Simulation summary

## Bi2Cr5O18 in C2
the single-layer tool (HSE06, on r²SCAN+rVV10's structure) results
band gap of a free layer in HSE06: 2.76 eV